Calculated properties

adsorbate-free Mo(110), surface Mo atom (bonded to 10 Mo, and to 2 N of the adsorbate; level with the adsorbate-free surface's top heavy atom; one of 2 alike) beside reacted N2O (split into N2 (on Mo) and O (on Mo)), surface concentration Γ = 0.89 nm⁻²
functional: r2SCAN ΔSCF on r2SCAN+rVV10 geometries
remark: other products may be lower
Mo 3d5/2 core-electron binding energy (CEBE) from E$_{F}$ on a scale anchored to one measured line: 227.86 eV
Mo 3d5/2 chemical shift referenced to the substrate's own Mo 3d5/2 line: -0.04 eV
Mo 3d5/2 CLS in the initial-state approximation, relative to the substrate peak: 0.15 eV
Mo 3d5/2 core-level shift from the substrate line (final-state part only): -0.19 eV